formula	functional	electronic permittivity	refractive index	birefringence	reflectance below the gap	electronic polarisability [Å³ per formula unit]
elpasolite Cs2NaBiF6	hybrid DFT (HSE06)	2.35	1.53	0.000	0.044	14.2